Calculated properties

When F on O's site in amorphous In-Ga-Zn oxide (In:Ga:Zn = 1:3:6) (at an O site originally bonded to In at 2.12 Å, Zn at 2.15 Å, In at 2.29 Å, In at 2.41 Å) is calculated with HSE06 (relaxed in HSE06) (remark: a learned potential made the glass; not checked against measurements; one site in one model), the transition level below conduction band (+1/-1) is -0.28 eV.
We ran r2SCAN with semicore states on a Ga atom (bonded to 4 O at 1.83 to 1.89 Å) in amorphous InGaZnO4 (cooled at 270 K/ps) (defect-free, quenched sample 1) (remark: such values missed their lab check; a learned potential made the glass; the sign means little, as η is near 1) and found that its quadrupole coupling C_Q of ⁷¹Ga is 14.0 MHz.